Computed values

Q: What does r2SCAN+U give for TbCrO3 in Pnma?
A: The field gradient Vzz (Cr) is 0.84 ×10²¹ V/m², the field gradient's asymmetry (Cr) is 0.77, the quadrupole coupling size (Cr) is 3.05 MHz and the highest NQR line (Cr) is 1.67 MHz.

Task: estimate the r2SCAN+rVV10 result for C5H5AlBr3N in P2_1/c, No. 14.
Answer: field gradient Vzz (N) -4.44 ×10²¹ V/m², field gradient's asymmetry (N) 0.28, quadrupole coupling size (N) 2.20 MHz, highest NQR line (N) 1.80 MHz, field gradient Vzz (Al) -0.36 ×10²¹ V/m² and field gradient's asymmetry (Al) 0.76

Q: What does r2SCAN+rVV10 give for CsFeScSe3 in Cmcm, No. 63?
A: The field gradient Vzz (Cs) is 7.51 ×10²¹ V/m², the field gradient's asymmetry (Cs) is 0.61, the quadrupole coupling size (Cs) is 0.623 MHz, the highest NQR line (Cs) is 0.128 MHz, the field gradient Vzz (Fe) is 13.7 ×10²¹ V/m² and the field gradient's asymmetry (Fe) is 0.34.

Q: What does r²SCAN give for MoGa5 in P6_322, No. 182?
A: The field gradient Vzz (Mo) is 1.92 ×10²¹ V/m², the field gradient's asymmetry (Mo) is 0.00, the quadrupole coupling size (Mo) is 1.02 MHz and the highest NQR line (Mo) is 0.307 MHz.

Task: estimate the r²SCAN result for BaZrTeO6 in P-31c, No. 163.
Answer: field gradient Vzz (Ba) -6.81 ×10²¹ V/m², field gradient's asymmetry (Ba) 0.00, quadrupole coupling size (Ba) 38.9 MHz, highest NQR line (Ba) 19.4 MHz, field gradient Vzz (Zr) 7.31 ×10²¹ V/m² and field gradient's asymmetry (Zr) 0.00

Task: estimate the r2SCAN+rVV10 result for In5Se5Cl in P2_1/m, No. 11.
Answer: field gradient Vzz (Cl) -5.38 ×10²¹ V/m², field gradient's asymmetry (Cl) 0.44, quadrupole coupling size (Cl) 10.6 MHz and highest NQR line (Cl) 5.47 MHz

Q: What does r²SCAN give for BaPd2SbP in I4/mmm, No. 139?
A: The field gradient Vzz (Ba) is -2.95 ×10²¹ V/m², the field gradient's asymmetry (Ba) is 0.00, the quadrupole coupling size (Ba) is 16.8 MHz, the highest NQR line (Ba) is 8.41 MHz, the field gradient Vzz (Sb) is 16.3 ×10²¹ V/m² and the field gradient's asymmetry (Sb) is 0.00.

Task: estimate the r2SCAN+U result for K2U3TaO12 in C2/m, No. 12.
Answer: field gradient Vzz (K) -0.50 ×10²¹ V/m², field gradient's asymmetry (K) 0.56, quadrupole coupling size (K) 0.726 MHz, highest NQR line (K) 0.382 MHz, field gradient Vzz (Ta) -6.73 ×10²¹ V/m² and field gradient's asymmetry (Ta) 0.52

Q: What does r2SCAN+rVV10 give for LiCaSbCl6 in P-31c, No. 163?
A: The field gradient Vzz (Li) is -0.023 ×10²¹ V/m², the field gradient's asymmetry (Li) is 0.00, the quadrupole coupling size (Li) is 0.022 MHz, the highest NQR line (Li) is 0.011 MHz, the field gradient Vzz (Ca) is 0.48 ×10²¹ V/m² and the field gradient's asymmetry (Ca) is 0.00.

Task: estimate the r²SCAN result for YCu8Ga4 in I4/mmm, No. 139.
Answer: field gradient Vzz (Ga) -3.60 ×10²¹ V/m², field gradient's asymmetry (Ga) 0.44, quadrupole coupling size (Ga) 14.9 MHz and highest NQR line (Ga) 7.68 MHz

Q: What does r²SCAN give for LaIn2Sn in P4/mmm, No. 123?
A: The field gradient Vzz (La) is 1.88 ×10²¹ V/m², the field gradient's asymmetry (La) is 0.00, the quadrupole coupling size (La) is 9.37 MHz, the highest NQR line (La) is 2.01 MHz, the field gradient Vzz (In) is 9.53 ×10²¹ V/m² and the field gradient's asymmetry (In) is 0.44.

Task: estimate the r2SCAN+rVV10 result for C2F4 in P2_1/c, No. 14.
Answer: field gradient Vzz (C) 4.88 ×10²¹ V/m² and field gradient's asymmetry (C) 0.93

Q: What does r²SCAN give for Sc4Au5In in P4/mmm, No. 123?
A: The field gradient Vzz (In) is -11.5 ×10²¹ V/m², the field gradient's asymmetry (In) is 0.00, the quadrupole coupling size (In) is 215 MHz and the highest NQR line (In) is 35.8 MHz.

Q: What does r2SCAN+rVV10 give for CH7N5O3 in P-1?
A: The field gradient Vzz (C) is 2.62 ×10²¹ V/m² and the field gradient's asymmetry (C) is 0.16.

Task: estimate the r²SCAN result for Nb4Mo2Al3C3 in C2/c, No. 15.
Answer: field gradient Vzz (Mo) -1.01 ×10²¹ V/m², field gradient's asymmetry (Mo) 0.04, quadrupole coupling size (Mo) 0.536 MHz and highest NQR line (Mo) 0.161 MHz

Q: What does r2SCAN+rVV10 give for CeSbOS2 in P2_1/m, No. 11?
A: The field gradient Vzz (Sb) is -23.1 ×10²¹ V/m², the field gradient's asymmetry (Sb) is 0.37, the quadrupole coupling size (Sb) is 303 MHz, the highest NQR line (Sb) is 88.7 MHz, the field gradient Vzz (O) is 0.55 ×10²¹ V/m² and the field gradient's asymmetry (O) is 0.57.